Simulation summary

Within r2SCAN+rVV10, gaseous AlF2Cl is found to have a dimerization energy per dimer, negative if bound of -2.20 eV.